{"compound": "c-Si", "system": "rhenium at an interstitial site, charge state -1, S = 1, approximately Td symmetry", "method": "HSE", "remark": "sensitive to the k-mesh", "sum of Re atomic spin populations [electrons]": 0.60, "sum of Si atomic spin populations [electrons]": 1.40}